Simulation summary

PrRh2Zn4(310) surface (P42/mnm)
functional: r2SCAN
E_vac − EF: 3.8 eV

Ta2MoIr(201) surface (P42/mmc)
functional: r2SCAN
surface energy: 3.0 J/m^2

ZrBeSi (P63/mmc)
functional: r2SCAN
compression modulus: 145 GPa

Pd14Ru2CTe16 (Amm2), treated as non-magnetic
functional: r2SCAN
theoretical density: 8.79 g/cc
E_coh per atom: 3.68 eV atom⁻¹
density of states at the Fermi level: 0.487 per eV per atom

BiTiNbO6 (P1)
functional: HSE06
theoretical direct band gap: 3.84 eV
theoretical density: 6.14 g/cc
ΔE vs. competing phases: 7 meV atom⁻¹

Nd2NI3 (C2/m)
functional: HSE06+D3
heat of formation: -1.7 eV atom⁻¹

Ti3Zn3C (Fd-3m)
functional: r2SCAN
theoretical density: 6.15 g/cc
ΔE vs. competing phases: -11 meV atom⁻¹
E_coh per atom: 4.25 eV atom⁻¹
density of states at the Fermi level: 0.52 per eV per atom

double perovskite Sr2ZnUO6
functional: HSE06
remark: or more
effective mass m* of electrons along the axis of smallest mass from the HSE06 hybrid functional: 50 m_e
HSE06 conduction-band effective mass in the heavy-mass direction: 50 m_e

Fe5Ni (Cmmm)
functional: r2SCAN
magnetic moment: 2.4 μ_B/atom

YZrGa (I4/mmm), (100) surface, slab: large
functional: r2SCAN
energy of adsorption of OH (r²SCAN meta-GGA): -2.884 eV

KNd2CuS4 (Cmcm), neutral S monovacancy
functional: r²SCAN+rVV10
remark: 4f moments left out
vacancy-induced Δμ_tot: 0.00 Bohr magnetons

ZrTa2C2 (R-3m)
functional: r2SCAN
heat of formation: -0.8 eV atom⁻¹